Calculated properties

thermal (plasma-free) ALD of Ru on Ru(10-11), Ru(tmm)(CO)3 + O3 chemistry, doses: 10 Pa for 2 s then 100 Pa for 10 s, with 5 s purges, tmm: trimethylenemethane
functional: a mean-field microkinetic model on r²SCAN+rVV10//rev-vdW-DF2 (worse than guessing on published processes)
remark: this model missed its lab check; the model has no sink for the precursor's carbon, so any that stays limits growth; saturation is unsure, as dense layers rebuild the surface; no growth of Ru, with solid RuO2 favoured; that may be false, as this functional puts deposition too far uphill
net Ru atom uptake per ALD cycle at 100 °C: 0.00 atoms/nm²